Simulation summary

CsAsO3 in P2_1/c | r²SCAN | 2p orbital population per O atom (occupied states): 5.0 | band center ε_2p − E_VBM of occupied O states: -1.76 eV
Sr2Pt3ZnGa4 in P-4m2 | r²SCAN | 5d orbital population per Pt atom (occupied states): 9.1 | barycentre of the filled part of the Pt 5d band referenced to the Fermi energy: -3.48 eV | 3d orbital population per Zn atom (occupied states): 10 | barycentre of the filled part of the Zn 3d band referenced to the Fermi energy: -7.61 eV | 4s orbital population per Ga atom (occupied states): 1.4 | barycentre of the filled part of the Ga 4s band referenced to the Fermi energy: -6.57 eV
SrRuGa4 in Pmma | r²SCAN | 4d orbital population per Ru atom (occupied states): 7.5 | barycentre of the filled part of the Ru 4d band referenced to the Fermi energy: -2.31 eV | 4s orbital population per Ga atom (occupied states): 1.2 | barycentre of the filled part of the Ga 4s band referenced to the Fermi energy: -6.07 eV | 4p orbital population per Ga atom (occupied states): 2.1 | barycentre of the filled part of the Ga 4p band referenced to the Fermi energy: -3.01 eV
SrCuZnGe2 in I-4m2 | r²SCAN | 3d orbital population per Cu atom (occupied states): 9.8 | barycentre of the filled part of the Cu 3d band referenced to the Fermi energy: -3.18 eV | 3d orbital population per Zn atom (occupied states): 10 | barycentre of the filled part of the Zn 3d band referenced to the Fermi energy: -7.74 eV | 4s orbital population per Ge atom (occupied states): 1.6 | barycentre of the filled part of the Ge 4s band referenced to the Fermi energy: -8.85 eV
Pu2Ir3Zn in R-3m | r²SCAN | 6d orbital population per Pu atom (occupied states): 2.6 | barycentre of the filled part of the Pu 6d band referenced to the Fermi energy: -3.20 eV | 5f orbital population per Pu atom (occupied states): 5.3 | barycentre of the filled part of the Pu 5f band referenced to the Fermi energy: -1.31 eV | 5d orbital population per Ir atom (occupied states): 8.0 | barycentre of the filled part of the Ir 5d band referenced to the Fermi energy: -2.81 eV
Rb3Ag2CeCl9 in P-3m1 | r2SCAN+rVV10 | 4p orbital population per Rb atom (occupied states): 6.0 | band center ε_4p − E_VBM of occupied Rb states: -10.46 eV | 4d orbital population per Ag atom (occupied states): 9.8 | band center ε_4d − E_VBM of occupied Ag states: -2.45 eV | 5d orbital population per Ce atom (occupied states): 2.0 | 4f orbital population per Ce atom (occupied states): 1.0
AuGaBi3 in Ima2 | r2SCAN+rVV10 | 5d orbital population per Au atom (occupied states): 9.6 | barycentre of the filled part of the Au 5d band referenced to the Fermi energy: -5.17 eV | 4s orbital population per Ga atom (occupied states): 1.4 | barycentre of the filled part of the Ga 4s band referenced to the Fermi energy: -6.14 eV | 4p orbital population per Ga atom (occupied states): 2.0 | 6s orbital population per Bi atom (occupied states): 1.9
V2Rh3Si in Cmmm | r²SCAN | 3d orbital population per V atom (occupied states): 3.8 | barycentre of the filled part of the V 3d band referenced to the Fermi energy: -2.05 eV | 4d orbital population per Rh atom (occupied states): 8.3 | barycentre of the filled part of the Rh 4d band referenced to the Fermi energy: -3.45 eV | 3p orbital population per Si atom (occupied states): 2.8 | barycentre of the filled part of the Si 3p band referenced to the Fermi energy: -5.05 eV
CeUSbN2 in I4mm | r²SCAN | 2p orbital population per N atom (occupied states): 3.6 | barycentre of the filled part of the N 2p band referenced to the Fermi energy: -3.61 eV
Ca4Cu3Zn2As5 in P6_3/mmc | r²SCAN | 4p orbital population per As atom (occupied states): 4.8 | band center ε_4p − E_VBM of occupied As states: -3.57 eV
Mg12PtIn3 in P4/mmm | r²SCAN | 5d orbital population per Pt atom (occupied states): 9.5 | barycentre of the filled part of the Pt 5d band referenced to the Fermi energy: -3.20 eV | 5s orbital population per In atom (occupied states): 1.7 | barycentre of the filled part of the In 5s band referenced to the Fermi energy: -5.58 eV | 5p orbital population per In atom (occupied states): 3.6 | barycentre of the filled part of the In 5p band referenced to the Fermi energy: -2.50 eV
PtSnS in P2_13 | r²SCAN | 3p orbital population per S atom (occupied states): 4.6 | band center ε_3p − E_VBM of occupied S states: -3.77 eV
Sc4ZnGaO in Cmcm | r²SCAN | 3d orbital population per Sc atom (occupied states): 1.8 | barycentre of the filled part of the Sc 3d band referenced to the Fermi energy: -1.65 eV | 3d orbital population per Zn atom (occupied states): 9.9 | barycentre of the filled part of the Zn 3d band referenced to the Fermi energy: -7.00 eV | 4s orbital population per Ga atom (occupied states): 1.3 | barycentre of the filled part of the Ga 4s band referenced to the Fermi energy: -6.26 eV
Hf3Pd4 in R-3 | r²SCAN | 5d orbital population per Hf atom (occupied states): 2.8 | barycentre of the filled part of the Hf 5d band referenced to the Fermi energy: -2.83 eV | 4d orbital population per Pd atom (occupied states): 9.2 | barycentre of the filled part of the Pd 4d band referenced to the Fermi energy: -3.96 eV
Ag2VO2(PO4) in C2/m | r²SCAN | 4d orbital population per Ag atom (occupied states): 9.9 | band center ε_4d − E_VBM of occupied Ag states: -1.41 eV | 3d orbital population per V atom (occupied states): 2.9 | band center ε_3d − E_VBM of occupied V states: -4.05 eV | 3p orbital population per P atom (occupied states): 1.0 | band center ε_3p − E_VBM of occupied P states: -6.01 eV
Sc5Ni4Ir in P4/mmm | r²SCAN | 3d orbital population per Sc atom (occupied states): 1.9 | barycentre of the filled part of the Sc 3d band referenced to the Fermi energy: -2.36 eV | 3d orbital population per Ni atom (occupied states): 8.9 | barycentre of the filled part of the Ni 3d band referenced to the Fermi energy: -2.10 eV | 5d orbital population per Ir atom (occupied states): 8.1 | barycentre of the filled part of the Ir 5d band referenced to the Fermi energy: -3.14 eV
C12H9N2O5PV in P2_1/m | r2SCAN+rVV10 | 2p orbital population per N atom (occupied states): 3.3 | band center ε_2p − E_VBM of occupied N states: -5.46 eV | 1s orbital population per H atom (occupied states): 0.6 | band center ε_1s − E_VBM of occupied H states: -7.12 eV | 3d orbital population per V atom (occupied states): 3.0 | band center ε_3d − E_VBM of occupied V states: -3.54 eV
ScFeP in P-62m | r²SCAN | 3d orbital population per Sc atom (occupied states): 2.1 | barycentre of the filled part of the Sc 3d band referenced to the Fermi energy: -2.65 eV | 3d orbital population per Fe atom (occupied states): 6.9 | barycentre of the filled part of the Fe 3d band referenced to the Fermi energy: -2.06 eV | 3p orbital population per P atom (occupied states): 4.0 | barycentre of the filled part of the P 3p band referenced to the Fermi energy: -4.37 eV
Ca3CuIn3Ge2 in P-62m | r²SCAN | 4s orbital population per Ge atom (occupied states): 1.5 | barycentre of the filled part of the Ge 4s band referenced to the Fermi energy: -8.33 eV | 4p orbital population per Ge atom (occupied states): 3.6 | barycentre of the filled part of the Ge 4p band referenced to the Fermi energy: -2.20 eV
Sc6PdIn3 in P2_1/m | r²SCAN | 3d orbital population per Sc atom (occupied states): 1.8 | barycentre of the filled part of the Sc 3d band referenced to the Fermi energy: -1.41 eV | 4d orbital population per Pd atom (occupied states): 9.2 | barycentre of the filled part of the Pd 4d band referenced to the Fermi energy: -3.56 eV | 5s orbital population per In atom (occupied states): 1.2 | barycentre of the filled part of the In 5s band referenced to the Fermi energy: -5.86 eV
ScMn4Ga8 in I4/mmm | r²SCAN | 3d orbital population per Sc atom (occupied states): 1.9 | barycentre of the filled part of the Sc 3d band referenced to the Fermi energy: -1.94 eV | 3d orbital population per Mn atom (occupied states): 5.8 | barycentre of the filled part of the Mn 3d band referenced to the Fermi energy: -2.22 eV | 4s orbital population per Ga atom (occupied states): 1.1 | barycentre of the filled part of the Ga 4s band referenced to the Fermi energy: -6.89 eV
Cu2SbF8 in C2/m | r2SCAN+U | 2p orbital population per F atom (occupied states): 5.6 | barycentre of the filled part of the F 2p band referenced to the Fermi energy: -6.15 eV
Na3Y2NpS6 in C2/m | r²SCAN | 4d orbital population per Y atom (occupied states): 1.7 | 6d orbital population per Np atom (occupied states): 1.9 | 5f orbital population per Np atom (occupied states): 4.2 | band center ε_5f − E_VBM of occupied Np states: -0.32 eV | 3p orbital population per S atom (occupied states): 4.9 | band center ε_3p − E_VBM of occupied S states: -3.08 eV
Sn4SbAsTe2 in P2/m | r2SCAN+rVV10 | 5s orbital population per Sn atom (occupied states): 1.7 | barycentre of the filled part of the Sn 5s band referenced to the Fermi energy: -6.54 eV | 5p orbital population per Sn atom (occupied states): 2.1 | 5s orbital population per Sb atom (occupied states): 1.6 | barycentre of the filled part of the Sb 5s band referenced to the Fermi energy: -9.35 eV | 5p orbital population per Sb atom (occupied states): 3.4